Simulation summary

a-SiO2 terminated by OH at an areal density of 4.1 nm⁻², band of the O-H stretch of hydrogen-bonded OH bonded to Si (the 2nd highest in wavenumber of 3 such; one mode per cell) at the reacting site before the step O-H* + HfCl4 → O-HfCl3* + HCl, 1.5 nm² cell
functional: r²SCAN+rVV10
remark: one small patch, and a learned potential made the glass
mean length of the stretching bonds: 0.972 Å
Cartesian force constant between the bond's two atoms (along the bond): 44.3 eV/Å²
hydrogen-bond length from H to O: 1.89 Å

(0001) surface of β-Si3N4 bearing 6.0 NH2 and 6.0 NH per square nanometer, band of the Si-N stretch of NH2 bonded to Si (mixed with the bend of NH bonded to two Si; motion of the slab's own bonds; one mode per cell) at the reacting site after the step N-H* + SiMe2(NMe2)2 → N-SiMe2(NMe2)* + HNMe2, 1.5 nm² cell
functional: DFT-PBEsol
remark: the product may have lower forms
mean length of the stretching bonds: 1.722 Å

chlorine-terminated Si(110) surface, band of the Si-Cl stretch of Cl bonded to Si (one mode per cell) at the reacting site before the step SiCl2(g) + Cl* → SiCl3* (at a surface Si atom), 1.3 nm² cell
functional: rev-vdW-DF2
mean length of the stretching bonds: 2.062 Å

hydroxylated α-Al2O3(0001) surface with 15.3 bridging OH groups per nm², band of the Hf-O stretch of O bonded to C and Hf (mixed with the motion of the slab's own bonds; one mode per cell) at the reacting site after the step O-H* + Hf(OMe)4 → O-Hf(OMe)3* + MeOH, 1.4 nm² cell
functional: rev-vdW-DF2
remark: the product may have lower forms
mean length of the stretching bonds: 2.025 Å

otherwise H-covered Ge(110), band of the Ge-H stretch of GeH bonded to three Ge (one mode per cell) at the reacting site before the step SiH2Cl2(g) → SiHCl2* + H* (at two bonded surface atoms (bare Ge and bare Ge)), 1.4 nm² cell
functional: rev-vdW-DF2
mean length of the stretching bonds: 1.566 Å

hydroxylated monoclinic HfO2(-111), with 2.3 terminal OH and 2.3 bridging OH per nm², band of the Si-O stretch of O bonded to Hf and Si (one mode per cell) at the reacting site after the step O-H* + SiMe2(NMe2)2 → O-SiMe2(NMe2)* + HNMe2, 1.3 nm² cell
functional: rev-vdW-DF2
remark: the product may have lower forms
mean length of the stretching bonds: 1.642 Å